{"formula": "HCOOH* dissociation to CHOH* and O* on the Rh(111) surface at a Cp precoverage of 1.9 nm⁻²", "case": "in-plane cell area 1.57 nm²", "xc": "RPBE//rev-vdW-DF2", "remark": "the clean surface's cell may differ in width", "ETS(covered) − ETS(clean), both relative to the gas phase [eV]": 0.06}
{"formula": "reaction Ti(CH3)Cl3* → Ti(CH3)Cl2* + Cl* on Al-terminated γ-TiAl(110) precovered with 17.5 Al per nm²", "case": "in-plane cell area 1.37 nm²", "xc": "RPBE//rev-vdW-DF2", "remark": "DFT didn't follow the whole path; it binds differently on the clean surface", "ETS(covered) − ETS(clean), both relative to the gas phase [eV]": 1.09}